{"compound": "InS", "space_group": "P63/mmc, #194", "system": "freestanding sheet, 4-layer", "method": "optB86b-vdW", "CBM depth below vacuum [eV]": 5.0}
{"compound": "hexagonal SnNi3", "system": "(0001)-oriented surface, 10.5 Å thick film", "method": "DFT (PBEsol)", "surface formation energy [J/m²]": 1.7}
{"compound": "cubic Y2O3", "space_group": "Ia-3, #206", "system": "Ti substitutional on Y (site 2 of 2), on 1 of 16 sublattice sites", "method": "DFT (PBE)", "ΔE_sub [eV]": 2.6}
{"compound": "NiAs-type CrSb", "space_group": "P63/mmc", "system": "(11-20) surface, 8.0 Å film", "method": "DFT-LDA", "remark": "doubtful: it includes the strain energy of another functional's geometry", "surface formation energy [J/m²]": 1.3}
{"compound": "NiPtCoMn", "space_group": "Pmm2, #25", "system": "(110)-oriented surface, 4.3 Å thick film", "method": "DFT (PBEsol)", "net spin moment [μ_B/atom]": 1.7}
{"compound": "rammelsbergite (NiAs2)", "system": "(010)-oriented surface, 14.4 Å thick film", "method": "DFT-LDA", "density of electronic states g(E) within roughly 0.2 eV on either side of the Fermi level [states/eV per atom]": 0.427}
{"compound": "Cd5S3SeTe", "space_group": "R3m, #160", "system": "(11-20)-oriented surface, 4.2 Å thick film", "method": "DFT (PBE)", "CBM depth below vacuum [eV]": 3.7}
{"compound": "SnCuO2", "space_group": "P4mm, #99", "system": "freestanding sheet, 2-layer", "method": "rev-vdW-DF2", "remark": "doubtful", "density of electronic states g(E) within roughly 0.2 eV on either side of the Fermi level [states/eV per atom]": 0.280}
{"compound": "rock-salt HfC", "space_group": "Fm-3m, #225", "system": "neutral Hf vacancy defect, supercell size: 32 atoms", "method": "SCAN", "density of electronic states g(E) within roughly 0.4 eV on either side of the Fermi level [states/eV per atom]": 0.228}
{"compound": "GaIn2Sc2Y2N7", "space_group": "Imm2, #44", "method": "DFT (PBEsol)", "E_f [eV/atom]": -1.0}
{"compound": "MoWTa2", "space_group": "Immm, #71", "system": "(010)-oriented surface, 9.2 Å thick film", "method": "DFT (PBEsol)", "density of electronic states g(E) within roughly 0.2 eV on either side of the Fermi level [states/eV per atom]": 0.765}
{"compound": "FeCo3Pd2", "space_group": "P3m1", "method": "EAM (force field)", "bulk modulus [GPa]": 172}
{"compound": "SnSi5C6", "space_group": "P3m1", "system": "P substituting for C (site 6 of 6), 1 in 24", "method": "DFT (PBEsol)", "remark": "doubtful", "total spin magnetic moment of the cell [μB]": 0.243, "maximum local spin moment [μB]": 0.007}
{"compound": "NbAsP", "space_group": "C2/m, #12", "system": "(100)-oriented surface, 15.8 Å thick film", "method": "r2SCAN meta-GGA", "mean NN distance [Å]": 2.459, "distance between the top and bottom atomic planes of the slab [Å]": 14.25, "shortest interatomic contact [Å]": 2.183}
{"compound": "rutile TiO2", "space_group": "P42/mnm", "system": "(100) surface, 11.5 Å film", "method": "DFT (PBE)", "remark": "doubtful: it includes the strain energy of another functional's geometry", "surface formation energy [J/m²]": 0.7, "experimental value": "TiO2 (rutile, P42/mnm): mean surface energy = 2.2 J/m² (surface enthalpy)"}
{"compound": "MoSSe", "system": "P substitutional on S in a sheet, dopant: P, 8.33%", "method": "HSE06@PBE", "VBM depth below vacuum [eV]": 5.7}